{"compound": "ordered AlP0.25As0.5Sb0.25", "space_group": "I-4", "method": "HSE06", "density [g/cm³]": 3.599, "mean distance to the nearest neighbour [Å]": 2.446, "lattice constant a [Å]": 5.746, "lattice constant c [Å]": 11.47, "mean distance from Al to its 4 nearest neighbours [Å]": 2.489}
{"compound": "Mg4In5Ga", "space_group": "P-1", "system": "neutral In vacancy (next to 1 Ga, 4 In and 7 Mg), 30-atom cell, from the pure elements", "method": "r²SCAN", "formation energy [eV]": 0.62}